Calculated properties

[HSE06] Be2PCl (space group #122): calculated least direct gap = 3.59 eV
[r2SCAN+rVV10] ordered Hg0.2Cd0.8Te (space group #160): bulk modulus = 43 GPa
[r2SCAN+rVV10] Ag4CoS3 (space group #9): density = 6.39 g/cm³, energy above competing phases = 94 meV/atom, cohesive energy = 3.51 eV/atom
[r2SCAN] BaVC (space group #8) (remark: the magnetic order is undecided): largest atomic moment = 0.30 μB, magnetisation = 0.01 T, size of the spin polarisation at Fermi level = 7 %